Computed values

monoclinic Cr2NbTaHf2N6 (C2) by HSE06 (remark: doubtful) -> energy relative to the composition-weighted average of HfNbCrN3 and HfTaCrN3 in their C2/m forms -7.647 meV/atom